compound & symmetry & case & theory & remark & average nearest-neighbor outward relaxation at the defect site [angstrom] & largest displacement of a host atom [angstrom] \\
\hline
HfMoFe$_{4}$ & #216 & neutral antisite molybdenum on the hafnium sublattice (Mo$_{Hf}$), calculated in a cell of 24 atoms & PBEsol & - & -0.055 & 0.152 \\
kieserite-type H$_{2}$MnSeO$_{5}$ & - & neutral vacant hydrogen site (Va$_{H}$), calculated in a cell of 36 atoms & r2SCAN & not the ground state & 0.325 & 0.429 \\
CuGaSn$_{3}$O$_{8}$ & #8 & neutral vacant oxygen site (Va$_{O}$) (site 4 of 6), calculated in a cell of 26 atoms & r2SCAN & - & -0.067 & 0.158 \\
CsKMg2Sb2 & P4mm & neutral Cs-on-K antisite, 24-atom cell & r2SCAN & - & 0.007 & 0.033 \\
Cd7HgSe8 & P3m1 & neutral Se vacancy (site 6 of 8), 48-atom cell & r2SCAN & - & -0.478 & 0.851 \\
La3CrAlS7 & P63 & neutral S vacancy (site 2 of 3), 24-atom cell & r2SCAN & - & 0.001 & 0.112 \\
BeCdGe2As4 & I-4 & neutral As-on-Cd antisite, 32-atom cell & r2SCAN & - & 0.028 & 0.065 \\
La$_{2}$Te$_{5}$ & #63 & neutral vacant tellurium site (Va$_{Te}$) (site 2 of 5), calculated in a cell of 28 atoms & r2SCAN+D3(BJ) & - & 0.054 & 0.155 \\